First-principles data

crystal; symmetry; theory; G-modulus [GPa]; E-modulus [GPa]; experiment
ordered Hf₀.₅Ti₀.₅O₂; P2₁2₁2, no. 18; r2SCAN+rVV10; 90; 239; -
V₃Ga₂N; P4₁32, no. 213; r²SCAN; 122; 309; -
PrInTe₂; R3̄m, no. 166; r2SCAN+rVV10; 20; 50; -
Ru₄Ir₅; I4/mmm, no. 139; r²SCAN; 243; 596; -
BaPaO₃; Pm3̄m, no. 221; r2SCAN+rVV10; 56; 147; -
hexagonal dinickel phosphide; -; r²SCAN; 43; 120; -
CaRh; Cmcm, no. 63; r²SCAN; 26; 69; -
Ba₇Cu₂₄SnO₃₂; Fmm2, no. 42; r2SCAN+U; 37; 95; -
LaAlS₃; Pnma, no. 62; r2SCAN+rVV10; 51; 129; -
Na2Si2O5; Pbcn; r²SCAN; 28; 69; Na2Si2O5 (amorphous): shear modulus 22.9 GPa, Young's modulus 60.3 GPa
Pb3ZrTi2O9; Pmm2; r2SCAN+U; 45; 116; -
sodium aluminum tungstate (NaAlW₂O₈); P2/c, no. 13; r2SCAN+U; 56; 143; -
Ba5Ru2O10; P63/mmc; r²SCAN; 37; 97; -
YP3O9; Cc; r²SCAN; 27; 65; -
Cu2SiTeS2; Imm2; r2SCAN+rVV10; 35; 92; -
Cu₂Au₅In; I4/mmm, no. 139; r²SCAN; 28; 78; -